First-principles data

At the optPBE-vdW level, RuPtO4 (Cmmm) shows an electronic DOS in a window of about ±0.2 eV centered on the Fermi energy of 0.688 states/eV per atom.